Computed values

crystal  symmetry  theory  calculated density [g/cm^3]  mean NN distance [Å]  a [Å]  lattice parameter b [Å]  c-axis lattice parameter [Å]  cell angle beta (conventional cell) [deg]
ZrTeS4  P2/m  r2SCAN+D3(BJ)  4.053  2.586  5.828  3.721  6.558  90.52